formula & symmetry & functional & magnetic anisotropy constant [MJ/m³] & magnetic anisotropy energy [meV per magnetic atom] & magnetic anisotropy field [T] & magnetic hardness parameter & bound on the energy product [kJ/m³] & measured \\
\hline
CoPt$_3$ & Pmmm & r2SCAN + SOC & 3.17 & 1.1 & 13 & 3.19 & 78 & CoPt3 (phase not stated): magnetic anisotropy constant 0.38 MJ/m³ (uniaxial perpendicular Ku, polycrystalline MBE film grown on silica at 300 C) \\